First-principles data

SrPd9Pt3 intermetallic [C2/m, #12] / DFT (r2SCAN) / Pd 4d electron count per atom (filled states) 9.3 / occupied Pd 4d band centre relative to EF -2.37 eV / Pt 5d electron count per atom (filled states) 8.9 / occupied Pt 5d band centre relative to EF -3.24 eV